DFT results

crystal; space group; theory; remark; formation energy [eV per atom]
monoclinic NbCdI4; #12; LDA; -; -0.82
cubic RbKBr2; #225; RPA@r²SCAN; -; -2.05
rhombohedral BaMgTe2; #160; r²SCAN; -; -1.45
trigonal Zr2O; #164; PBEsol; -; -1.87
CdHgZn2Te4; P3m1; PBEsol; -; -0.31
hexagonal NbTiCN; #187; HSE06; doubtful: it includes the strain energy of another functional's geometry; -0.88
orthorhombic Lu2S2Se; #71; r²SCAN; -; -2.28
tetragonal GeSi6C; #111; PBEsol; -; 0.18
K2Ag2ZrS4; C222; rSCAN; doubtful: it includes the strain energy of another functional's geometry; -1.18
cubic MgAuPtAl; #216; r²SCAN+SOC; doubtful: it includes the strain energy of another functional's geometry; -0.72
tetragonal CsZn4P2As; #123; PBEsol; -; -0.29
tetragonal Lu2PdAg; #123; MACE-MPA-0 (machine-learned potential); -; -0.66
tetragonal WZrTa2Ge2; #107; r²SCAN+SOC; -; -0.24
ScZnInO4; Imma; LDA; doubtful: it includes the strain energy of another functional's geometry; -2.54
monoclinic Ca3TaO4; #13; WC; doubtful: it includes the strain energy of another functional's geometry; -2.70
rhombohedral Sn3Si11; #160; PET-OMAD-S (machine-learned potential); -; 0.11
orthorhombic Sr2Cu3O5; #65; WC; doubtful: it includes the strain energy of another functional's geometry; -1.54
tetragonal RbMgH2F; #123; PBEsol; -; -1.26
hexagonal Y2ZrAl6; #191; LDA; doubtful: it includes the strain energy of another functional's geometry; -0.51
tetragonal SrAuZn2Ga; #107; r²SCAN+rVV10+SOC; -; -0.48
CsRbTe; F-43m; PBEsol; -; -1.00
rhombohedral Ba2CoGa; #160; SevenNet-l3i5 (machine-learned potential); -; -0.20
trigonal Cd3Zn3Se5Te; #156; PET-MAD-S 1.6 (machine-learned potential); -; -0.75
tetragonal NaLiTeO4; #82; MACE-MPA-0 (machine-learned potential); doubtful: it relaxed to a cell whose proportions differ from the given one's by over 8%; -1.55